AcPt2Pb [Pmma]
functional: r2SCAN
ε″ (interband, 3 eV): 12
ε″ (interband, 5 eV): 7.9

tetragonal InAsS$_{4}$ [I$\bar{4}$]
functional: HSE06
computed bandgap: 2.93 eV

monoclinic PbNpBr$_{6}$ [C2/m]
functional: r²SCAN+rVV10 shifted to the HSE06 gap
refractive index along the b axis at 589 nm: 2.05
refractive index at 589 nm at 41° to the c axis: 2.16
n (λ = 589 nm, E at 24° to a): 2.19

tetragonal K$_{2}$AlBr$_{5}$ [I4mm]
functional: r²SCAN+rVV10
computed direct gap E$_{g}$^dir: 3.82 eV

Mg2Hf2Ir3 [R-3m]
functional: r2SCAN
computed bandgap: 0.00 eV

monoclinic Al$_{2}$O$_{3}$ [P2$_{1}$/c]
functional: r²SCAN shifted to the HSE06 gap
threshold energy for direct absorption of 1 per micrometer: 6.29 eV
computed optical absorption onset relative to E$_{g}$: 0.08 eV
threshold energy for direct absorption of 10 per micrometer: 7.70 eV
direct optical absorption coefficient α at λ = 589 nm: 0.00 per μm
maximum theoretical PV efficiency for a 0.5-micrometer-thick absorber (direct absorption only): 0.0 %

tetragonal MnGaSn [I4/mmm]
functional: r2SCAN
volume scaling exponent of the magnetic moment: 0.66
bulk modulus B: 66.2 GPa

KPbCoBr5 [C2/c]
functional: r²SCAN+U+rVV10 shifted to the HSE06 gap
threshold energy for direct absorption of 1 per micrometer: 3.49 eV
computed optical absorption onset relative to E$_{g}$: 0.06 eV
threshold energy for direct absorption of 10 per micrometer: 4.74 eV
direct optical absorption coefficient α at λ = 589 nm: 0.00 per μm
maximum theoretical PV efficiency for a 0.5-micrometer-thick absorber (direct absorption only): 1.3 %

orthorhombic Cs$_{2}$TlI$_{3}$ [Immm]
functional: r²SCAN+rVV10
cell volume per atom: 51.3 Å^3/atom

orthorhombic NbW$_{2}$ [Fmmm]
functional: r2SCAN
EFG V$_{zz}$ (Nb): 4.65 ×10²¹ V/m²
niobium electric field gradient (EFG) asymmetry parameter: 0.60
Nb NQCC (absolute value): 36.0 MHz
position of the highest-frequency peak in the niobium NQR spectrum: 5.82 MHz
EFG V$_{zz}$ (W): -4.05 ×10²¹ V/m²
tungsten electric field gradient (EFG) asymmetry parameter: 0.18

orthorhombic Ag$_{2}$ZnGa [Imm2]
functional: r2SCAN
unscreened free-electron (Drude) plasma energy: 8.10 eV
minimum Drude plasma frequency over polarization directions: 8.03 eV
energy of the lowest plasmon mode: 11.61 eV
LSPR quality factor −ε′/ε″ (λ = 633 nm): 0.69
solar absorptance of an opaque sample: 22 %
luminous transmittance T$_{lum}$ for a 10 nm thin film: 17 %

C8H8Cl2CoN4S2 [C2/c]
functional: r²SCAN+rVV10
electron DOS effective mass: 2.3 m_e
N$_{C}$ (300 K): 8.7e+19 cm⁻³
energy difference from the first conduction band to the next with the same spin: 0.00 eV
spin splitting between the conduction band edges: 0.27 eV
effective mass of a hole (m*$_{h}$): 34 m_e
valence band DOS mass: 10 m_e

monoclinic Y$_{3}$Sc$_{4}$S$_{8}$ [C2/m]
functional: r2SCAN
spectral reflectance R(λ) at 450 nm: 8 %
spectral reflectance R(λ) at 550 nm: 11 %
spectral reflectance R(λ) at 633 nm: 45 %
spectral reflectance R(λ) at 650 nm: 52 %

cubic Na$_{3}$SbS$_{3}$ [P2$_{1}$3]
functional: r²SCAN + SOC
spin splitting of the valence band: 23 meV
spin-splitting energy ΔE (CB): 20 meV

tetragonal MnNiCu$_{2}$ [I4/mmm]
functional: r2SCAN
ΔH$_{f}$: -0.08 eV per atom

orthorhombic NbCo [Pnma]
functional: r2SCAN
4d orbital population per Nb atom (occupied states): 4.3
centre of gravity of the occupied Nb 4d states with respect to the Fermi energy: -2.61 eV
3d orbital population per Co atom (occupied states): 7.8
centre of gravity of the occupied Co 3d states with respect to the Fermi energy: -2.39 eV

tetragonal Rh$_{4}$PtZn$_{2}$Ga [P4/mmm]
functional: r2SCAN
spectral reflectance R(λ) at 450 nm: 59 %
spectral reflectance R(λ) at 550 nm: 62 %
spectral reflectance R(λ) at 633 nm: 63 %
spectral reflectance R(λ) at 650 nm: 63 %

orthorhombic LuSCl [Pmmn]
functional: r²SCAN+rVV10
ΔH$_{f}$: -2.47 eV per atom

hexagonal Sc$_{4}$PbC$_{2}$S [P$\bar{6}$m2]
functional: r2SCAN
spectral width of the hyperbolic regime: 0.40 eV
avg. Im ε$_{inter}$ for λ from 800 to 2500 nm: 5.3

monoclinic Pt$_{13}$In$_{9}$ [C2/m]
functional: r2SCAN
ρλ along the worst axis: 33.6 ×10⁻¹⁶ Ω m²

monoclinic LiCo$_{2}$P$_{3}$O$_{10}$ [P2$_{1}$/m]
functional: r²SCAN+U shifted to the HSE06 gap
refractive index n along [100] at λ = 589 nm: 1.68
refractive index at 589 nm normal to the ab plane: 1.69
refractive index along the b axis at 589 nm: 1.71

Nb6FeGa2 [P-62m]
functional: r2SCAN
electronic density of states at the Fermi level N(E$_{F}$): 0.60 per eV per atom

AuTeO4 [C2/m]
functional: r2SCAN
2p orbital population per O atom (occupied states): 4.9
O 2p-band center vs. VBM (occupied states): -4.18 eV

rhombohedral LaCoRh$_{2}$Ga$_{4}$ [R$\bar{3}$m]
functional: r2SCAN
average Bader volume of La: 23.6 Å^3
average Bader volume of Co: 11.8 Å^3
average Bader volume of Rh: 20.0 Å^3
average Bader volume of Ga: 15.0 Å^3

BaAu2Ga2Sn [P-3m1]
functional: r2SCAN
average Bader volume of Ba: 27.8 Å^3
average Bader volume of Au: 27.1 Å^3
average Bader volume of Ga: 19.9 Å^3
average Bader volume of Sn: 21.8 Å^3

orthorhombic ZrZn$_{5}$ [Cmmm]
functional: r2SCAN
Fermi-level DOS projected onto Zr 4d orbitals (per eV per Zr atom): 1.21
Fermi-level DOS projected onto Zn 3d orbitals (per eV per Zn atom): 0.011

triclinic Mg$_{10}$FeO$_{11}$ [P$\bar{1}$]
functional: r²SCAN+U
computed bandgap: 3.28 eV

hexagonal NbNiGa [P6$_{3}$/mmc]
functional: r2SCAN
Ni–Ga nearest-neighbor distance: 2.43 Å
shortest Nb–Nb distance: 2.78 Å

monoclinic Pb$_{2}$Bi$_{2}$O$_{7}$ [Cm]
functional: r2SCAN
m$_{e}$*: 0.51 m_e

monoclinic Cs$_{2}$Ac$_{2}$PaS$_{6}$ [C2/m]
functional: r²SCAN+rVV10
ΔE$_{hull}$: 53 meV atom⁻¹
cohesive energy: 5.24 eV per atom
density: 4.81 g cm⁻³
spin-orbit-corrected formation energy per atom: -2.094 eV per atom

cubic FrMnF$_{3}$ [Pm$\bar{3}$m]
functional: HSE06
max abs(m) in Mn atomic spheres: 4.34 μ_B

orthorhombic LaMg$_{6}$In$_{6}$ [Immm]
functional: r2SCAN
ΔH$_{f}$: -0.26 eV per atom